{"compound": "hexagonal Cu₂MgY", "space_group": "P6₃/mmc, no. 194", "method": "DFT-r2SCAN", "formation enthalpy [eV per atom]": -0.20}
{"compound": "orthorhombic ZrSrF₆", "space_group": "Cmme, no. 67", "system": "(110) face, top layer F, then F and F, from the bulk band edges", "method": "DFT-r2SCAN", "electron affinity χ [eV]": 2.18}
{"compound": "orthorhombic AlGaO₃", "space_group": "Pna2₁, no. 33", "system": "point defect Vac_O, lattice site 4a (0.15 0.83 0.82), growth environment most favourable for its incorporation", "method": "r2SCAN with HSE06 band edges", "remark": "further charges may be stable", "formation energy at the VBM for charge state +2 [eV]": -4.39, "formation energy at the VBM for charge state +1 [eV]": -0.32, "formation energy at the VBM for charge state 0 [eV]": 3.88}
{"compound": "Al11O15N", "space_group": "P1", "system": "N vacancy, in the growth that favours it most", "method": "r2SCAN with HSE06 band edges", "remark": "further charges may be stable", "defect formation energy at mid-gap [eV]": 0.86}
{"compound": "CdIn2GeAs4", "space_group": "I-42m", "system": "As vacancy, in the growth that favours it most", "method": "r2SCAN+rVV10 with HSE06 band edges", "defect formation energy at mid-gap [eV]": 1.98}
{"compound": "monoclinic MoNb₃O₈", "space_group": "Cm, no. 8", "system": "(100) face, top layer half a plane of O, then NbO", "method": "DFT-r2SCAN", "work function φ [eV]": 4.10}
{"compound": "tetragonal Bi₂O₂Se", "space_group": "I4/mmm, no. 139", "system": "point defect Vac_Se", "method": "DFT-HSE06", "remark": "further charges may be stable", "double donor level (2+/+) above Ev [eV]": 1.08, "double donor level (2+/+) below Ec [eV]": 0.00, "donor level (+/0) above Ev [eV]": 1.08, "donor ionization energy (+/0) [eV]": 0.00}
{"compound": "tetragonal SrTe₃O₈", "space_group": "P4₂/m, no. 84", "system": "(211) face, top layer half a plane of O, then Te (out of TeO), O (out of TeO), half a plane of O and SrO, from the bulk band edges", "method": "DFT-r2SCAN", "ionization potential (IP) [eV]": 6.06}